1. thermal ALD of PtSi on Si-terminated PtSi(011) (axes b < a < c) from Pt(CH3)3Cp, then Si2H6, doses: 10 Pa for 2 s then 100 Pa for 10 s, with 5 s purges: a mean-field microkinetic model on rev-vdW-DF2 (worse than guessing on published processes) (remark: this model missed its lab check; the model has no sink for the precursor's carbon, so any that stays limits growth; saturation is unsure, as dense layers rebuild the surface; no growth of PtSi, with solid C favoured; that may be false, as this functional puts deposition too far uphill; not yet steady) net Pt deposition per ALD cycle at 300 °C 0.0080 atoms/nm², net Si deposition per ALD cycle at 300 °C 0.0080 atoms/nm², net Pt deposition per ALD cycle at 400 °C 0.0083 atoms/nm², net Si deposition per ALD cycle at 400 °C 0.0083 atoms/nm²